When LiCe3Pa3S8 (R-3m, No. 166) is calculated with r²SCAN, the nearest neighbours (Li–S) is 2.73 Å, the nearest neighbours (Pa–S) is 2.77 Å and the nearest neighbours (Ce–S) is 2.85 Å.